{"compound": "InAlAg2Te4", "space_group": "I-4", "method": "r²SCAN", "volume per atom [Å³/atom]": 32.3}
{"compound": "Au5Ag9", "space_group": "P3m1", "method": "vdW-DF-C09", "volume per atom [Å³/atom]": 17.0}
{"compound": "CuAgLi4As2", "space_group": "R3m", "method": "GGA-PBE", "volume per atom [Å³/atom]": 14.7}
{"compound": "Heusler Ni2MnGe", "space_group": "Fm-3m", "method": "GGA-PBE", "volume per atom [Å³/atom]": 12.2}
{"compound": "SnTiPb2O6", "space_group": "P4/mmm", "method": "MACE-MPA-0 (machine-learned potential)", "volume per atom [Å³/atom]": 13.2}
{"compound": "Ti2ZrGeO8", "space_group": "P2", "system": "under uniaxial strain of -1.5% in the [010] direction", "method": "LDA", "volume per atom [Å³/atom]": 11.5}
{"compound": "GaBP2", "space_group": "R3m", "system": "biaxial ε∥ = +1%, (0001) plane", "method": "r²SCAN", "volume per atom [Å³/atom]": 16.3}
{"compound": "Mg4Se3S5", "space_group": "P1", "method": "r²SCAN", "volume per atom [Å³/atom]": 22.1}
{"compound": "SnSiO4", "space_group": "Cmmm", "system": "+3% biaxial strain in the (010) plane", "method": "GGA-PBE", "volume per atom [Å³/atom]": 10.8}
{"compound": "AlGaAsSb", "space_group": "R3m", "method": "GGA-PBE", "volume per atom [Å³/atom]": 26.7}
{"compound": "GaAlP2", "space_group": "P-4m2", "method": "GGA-PBE", "volume per atom [Å³/atom]": 20.9}
{"compound": "La3LuO6", "space_group": "P3m1", "method": "GGA-PBEsol", "volume per atom [Å³/atom]": 15.1}